Simulation summary

r2SCAN with HSE06 band edges gives a nickel substitutional on zirconium in tetragonal ZrO2 (remark: such peaks were too low in GaN; this method missed its lab check on levels) an emission peak if radiative (electron capture at charge -1) of 2.40 eV.